First-principles data

Cd4SSeTe2 (P3m1) was studied in MACE-MPA-0 (machine-learned potential), where its volume equals 32.5 Å³ per atom.

Within r2SCAN+D3(BJ), trigonal MgCsSbBr6 (P312) is found to have a lowest optical phonon at the zone centre (negative if imaginary) of 26.18 cm⁻¹, a mean electronic relative permittivity of 3.257, a long-wavelength refractive index (mean over directions) of 1.805 and a birefringence (extraordinary less ordinary index) of -0.188.